First-principles data

With r²SCAN+rVV10, we obtain for a 4-atom In cluster on monolayer 1T-SnS2 (lowest flat-lying form) a shortest In-In distance within the cluster of 3.74 Å, a shortest distance to a surface S atom of 2.81 Å, a net Bader charge on the cluster of 2.47 e, a net Hirshfeld spin moment on the cluster of 0.0 μB and an adhesion energy against the free cluster frozen in this shape (positive if bound) of 5.90 eV.